Calculated properties

Formula, System, Functional, Remark, Adsorption energy penalty vs. the clean surface (positive = weaker binding) [eV]
Al(CH3)3 on the (110) surface of molybdenum precovered with 3.6 CH3 species per nm², cell cross-section 1.12 nm^2, rev-vdW-DF2, this method missed its lab check on clean surfaces; an adsorbed state may be short-lived, 0.39
O(ads) on Ru(0001) with 1.9 C5H4Et(ads) per nm² already present, cell cross-section 1.59 nm^2, r²SCAN+rVV10//rev-vdW-DF2, the same calculation in rev-vdW-DF2 missed its lab check on clean surfaces; the clean surface's cell may differ in width, 0.12